Simulation summary

Calculations on a free-standing Hf0.5Zr0.5O2 slab (parent phase: polar orthorhombic Pca21, orientation: (100), cation layers: 3) (polar c axis, layer-by-layer Hf/Zr ordering, no adsorbates) with r2SCAN+rVV10 (remark: not checked against measurements; it may have no barrier to the lower form; only metastable) yield an avg. cation Bader charge, cation layer no. 1 from positive polar face of 2.59 e, an avg. cation Bader charge, cation layer no. 2 from positive polar face of 2.66 e and an avg. cation Bader charge, cation layer no. 3 from positive polar face of 2.55 e.